hexagonal MoP [#187], cleavage along the (101̄0) plane, WC-type structure, cut between atomic planes 1.87 Å apart, with P outermost on one side and Mo on the other by r2SCAN (remark: r2SCAN probably overstates the clean faces' magnetism) → traction (at a rigid opening of 1.05 Å) 28.0 GPa, traction (at a rigid opening of 1.4 Å) 17.0 GPa, traction (at a rigid opening of 1.9 Å) 7.23 GPa, traction (at a rigid opening of 2.6 Å) 2.34 GPa, traction (at a rigid opening of 3.6 Å) 0.56 GPa
amorphous In-Ga-Zn oxide (In:Ga:Zn = 10:1:1), In atom (bonded to 5 O; 2.86 Å from the defect) at interstitial H (charge -1; as H on metal; nearest metals In at 1.8 Å, Zn at 2.7 Å, In at 2.9 Å, In at 3.3 Å and Ga at 3.3 Å) by r2SCAN (remark: not checked against measurements; a learned potential made the glass; the structure isn't a minimum in HSE06; usually not the lowest form at this charge; without the cell's charged background, about 0.2 eV higher per unit of positive charge; with the core hole its sign may differ) → initial-state In 1s binding-energy shift (relative to its element's mean in the defect-free film) -0.33 eV, initial-state In 1s binding-energy shift (relative to the same atom without the defect) -0.01 eV
orthorhombic MoN [#62], Ar bound to the Mo vacancy, Ar next to 6 N and 8 Mo by r2SCAN (remark: not checked against measurements; the small cell strains the interstitial, raising its energy) → binding energy of interstitial Ar to the vacancy (positive if they attract, without zero-point energy) 5.40 eV, binding energy of interstitial Ar to the vacancy (positive if they attract, with zero-point energy) 5.40 eV
otherwise bare InP(111)A-(2 × 2) surface, reaction C2H5* + H* → C2H6(g) (recombinative desorption) at two bonded surface atoms (In-C2H5 and P-H), 1.80 nm² cell by r²SCAN+rVV10 (remark: not checked against measurements) → reaction energy (to the separated products) -0.28 eV, reaction energy (to the adsorbed products, before desorption) -0.53 eV, desorption energy of the gaseous product 0.25 eV
EtOH adsorbed on Si(111), with one OH on each top Si atom, coverage 0.87 per nm², intact by ωB97M-V//r²SCAN+rVV10 (remark: not checked against measurements; an idealized termination) → adsorption energy (negative if bound) -0.79 eV
LiF (100), ligand transfer F* + SnCl2 → Cl* + SnFCl, which hands Cl to a top Li atom (originally bonded to 5 F), 1.18 nm² cell by rev-vdW-DF2//r²SCAN+rVV10 (remark: not checked against measurements; the product has a lower form) → reaction energy (from the separated reactants to the separated products) 2.06 eV
ordered Hf₀.₅Zr₀.₅O₂ [#7], substitutional Ta impurity at the Hf site adjacent to a substitutional N impurity at the O site, polar orthorhombic phase, Hf and Zr in alternate (001) planes, charge -1, spin 1/2, on the O site with 2 Hf and 2 Zr at a mean 2.19 Å, about C1 symmetry, nucleus: Zr with 7 O at 2.04 to 2.25 Å, 3.46 Å from the atom with the most spin by DD-PBE0 on HSE06 geometries (remark: not checked against measurements) → quadrupole coupling eQVzz/h of ⁹¹Zr -17.4 MHz
N2 adsorbed on Mo(110) precovered with 1.7 PhEt per nm², 1.75 nm² cell, PhEt: ethylbenzene by RPBE//rev-vdW-DF2 (remark: the same calculation in rev-vdW-DF2 missed its lab check on clean surfaces; the search may have missed a lower arrangement of the layer; the clean surface's cell may differ in width) → change in adsorption energy from the clean surface (positive if weaker) 0.11 eV
orthorhombic CMo₂ [#60], N bound to the Mo vacancy by RPBE on rescaled r²SCAN geometries (remark: not checked against measurements; the lowest interstitial has a host atom off its site, which may take a high barrier to reach; in the undisturbed crystal it would dissolve less, bind to vacancies more strongly and perhaps move faster) → log10 of the vacancies per host atom needed to trap half of the N (100 °C) -13.7, log10 of the vacancies per host atom needed to trap half of the N (400 °C) -7.6, log10 of the vacancies per host atom needed to trap half of the N (800 °C) -4.8
m-phase HfO₂ (P21/c) containing scandium at 3.12% and vanadium at 3.12% of all cations, stress-free, one quasi-random Hf30ScVO64 cell by HSE06 (remark: not checked against measurements) → mean optical permittivity 4.34
the aqueous equilibrium [Zn(H2O)6]²⁺ + C7H4O3²⁻ ⇌ [Zn(C7H4O3)(H2O)4] + 2 H2O, ligand, in any protonation state: salicylate by PBE0-D3(BJ)/SMD//B3LYP-D4 with no outer waters (remark: the same calculation in ωB97M-V/SMD missed its lab check; the method's mean absolute error on like measurements is 10.0 log units) → log10 of the binding constant at 25 °C 18.4
hydroxylated cubic bixbyite In₂O₃(111) with 3.4 bridging OH groups per nm², reaction O-Sn(tBu)(NMe2)2* + H2O → O-Sn(tBu)(NMe2)(OH)* + HNMe2 (co-reactant's ligand exchange; following O-H* + Sn(tBu)(NMe2)3 → O-Sn(tBu)(NMe2)2* + HNMe2; the grafted Sn is bonded to one O of the surface), 1.78 nm² cell by ωB97M-V//r²SCAN+rVV10 (remark: r2SCAN+rVV10 missed its lab check on barriers; a higher saddle may lie on the way) → activation barrier (from the adsorbed state) 1.25 eV, transition-state energy (relative to the separated reactants) 0.51 eV, reverse barrier (from the adsorbed products) 0.69 eV
V solute at the (112̄1)[11̄00] symmetrical tilt grain boundary in hcp Ru, substituting for Ru 3.2 Å from the boundary plane, one solute atom per 0.84 nm² by r2SCAN (remark: this method missed its lab check) → segregation energy from a substitutional site in bulk Ru (negative if bound) -0.09 eV
β-Si3N4(0001) with 6.0 NH2 and 6.0 NH per nm², etch step (*N)2(*NH)Si(SH) + HCl(g) → (*N)2(*NH)SiCl + H2S(g) (HCl replacing SH), 1.50 nm² cell by r²SCAN+rVV10 (remark: the saddle may be that of another motion; charges from the smooth valence density) → Bader charge of the reacting Si atom at the transition state 2.93 e, Bader charge of the reacting S atom at the transition state -0.19 e, Bader charge of the reacting Cl atom at the transition state -0.75 e, Bader charge of the reacting H atom at the transition state 0.20 e
β-Ga2O3 [C2/m], C on O's site next to Cl on O's site, charge 0, spin 1/2, on the O site with 3 Ga at a mean 1.91 Å and the O site with 4 Ga at a mean 2.01 Å, about Cs symmetry, nucleus: C with 4 Ga at 1.91 to 2.19 Å, part of the defect and with the most spin by HSE06 (remark: this charge is never the stable one) → principal ¹³C hyperfine value (smallest in size) -14.4 MHz, principal ¹³C hyperfine value (middle in size) -14.9 MHz, principal ¹³C hyperfine value (largest in size) 162 MHz, core-polarization part of the isotropic ¹³C hyperfine coupling -67.6 MHz
In_1 on Re(0001) by transition-state theory on r²SCAN+rVV10 (remark: this method missed its lab check on barriers) → rate per path of hopping in the easiest direction (25 °C) 1.8e+10 s⁻¹, rate per path of hopping in the easiest direction (100 °C) 4.4e+10 s⁻¹
cubic O₃Y₂ [#206], H in an interstitial position adjacent to a substitutional N impurity at the O site, charge -1, spin 1/2, about C1 symmetry, nucleus: H with 1 N at 1.03 Å and 3 Y at 2.37 to 2.53 Å, part of the defect, 2.53 Å from the atom with the most spin by HSE06 (remark: this charge is never the stable one) → principal ¹H hyperfine value (smallest in size) -0.85 MHz, principal ¹H hyperfine value (middle in size) 1.42 MHz, principal ¹H hyperfine value (largest in size) -1.74 MHz
gas-phase formation of WH₃(O)Cl and SiH₃Cl from WH₂(O)Cl₂ and SiH₄ via ligand exchange by ωB97M-V//ωB97X-D3(BJ) (ωB97X-V for some structures) (remark: not checked against measurements) → activation enthalpy at 298 K (from separated reactants, singlet path) 72.7 kJ/mol
gas-phase reaction Ga(Me-amd) + H2O → Ga(OH) + HMe-amd, Me-amd: N,N'-dimethylacetamidinato by PBE0-D3(BJ) (remark: not checked against measurements) → reaction entropy at 298 K and 1 bar 13 J/(mol K)
amorphous InGaZnO₄ capped with amorphous Al₂O₃, Al atom (bonded to 4 O at 1.68 to 1.87 Å; 3.0 Å from the defect's centre; 1.9 Å into the amorphous Al2O3 from the interface) at an O vacancy with added S (charge +6; 0.9 Å into the amorphous InGaZnO4 from the interface) in a stack by r²SCAN ΔSCF on HSE06 geometries (remark: atoms' shifts narrowly missed their lab check; one small model of the interface; includes a wider rearrangement of the stack; an unsure alignment; atoms move off their sites; the frozen core made Al's shifts 12% off in test molecules) → core-level Al 2p binding-energy shift (relative to the mean line inside the amorphous Al2O3 without the defect) 1.33 eV
the reaction HfH(NH2)* → Hf(NH2)* + H* on Hf/N-terminated HfN(100) by r²SCAN+rVV10//rev-vdW-DF2 (remark: this method puts whole depositions too far uphill) → reaction energy (each species adsorbed separately) 0.86 eV
monoclinic ZrO2 [P21/c], C on O's site, on the O site with 3 Zr neighbours at a mean 2.09 Å, net spin 1 μB at charge +5 and 0 μB at charge +4, in a metastable form at charge +4 by HISS (remark: it has rearranged away from the named sites; one charge is never the lowest (negative U); such values missed their lab check) → relaxation energy (charge +5, from the geometry of charge +4) 1.87 eV, Huang Rhys factor (charge +5, from the geometry of charge +4) 56, effective phonon energy (charge +5, along the +5/+4 configuration coordinate) 30 meV, relaxation energy (charge +4, from the geometry of charge +5) 1.90 eV, Huang Rhys factor (charge +4, from the geometry of charge +5) 40, effective phonon energy (charge +4, along the +5/+4 configuration coordinate) 44 meV
amorphous oxide with a metal composition of In:Ga:Zn = 1:2:1, Zn atom (bonded to 4 O and 1 H; to 4 O without the defect; 1.99 Å from the defect) at an O vacancy holding one H (charge +1; as H on metal; the missing O was bonded to 2 Ga and 1 Zn; nearest metals Ga at 1.7 Å, Zn at 2.2 Å, Ga at 2.9 Å, Ga at 3.0 Å and Zn at 3.3 Å) by r2SCAN (remark: such values missed their lab check; a learned potential made the glass; includes a lasting rearrangement of the glass) → quadrupole coupling C_Q of ⁶⁷Zn -26.0 MHz, field-gradient asymmetry η 0.52
hexagonal NTa [#187], substitutional Au impurity at the N site, rich limits set by the pure elements or spontaneous vacancies, ignoring other compounds by PBEsol on r²SCAN geometries (remark: not checked against measurements; may not be converged with the cell's size) → solution energy (Ta-rich, Au from bulk Au) 9.25 eV, solution energy (N-rich, Au from bulk Au) 11.92 eV